Computed values

According to r²SCAN, an ordered alloy with Ge on 1 of 16 W sites in W [Im-3m] (neutral W15Ge cell of symmetry Pm-3m, in tension along [100], other stresses relaxed) has a length of the most stretched W–W bond at 0% tensile strain of 3.175 angstrom, a length of the most stretched W–W bond at 1% tensile strain of 3.209 angstrom, a length of the most stretched W–W bond at 2.5% tensile strain of 3.259 angstrom, a length of the most stretched W–W bond at 5% tensile strain of 3.345 angstrom, a length of the most stretched W–W bond at 7.5% tensile strain of 3.431 angstrom and a length of the most stretched W–W bond at 10% tensile strain of 3.517 angstrom.